First-principles data

Calculations on YPd3Au4 (space group Immm) with DFT-r2SCAN yield an absorptive part of the interband relative permittivity at 3 eV of 13 and an absorptive part of the interband relative permittivity at 5 eV of 7.2.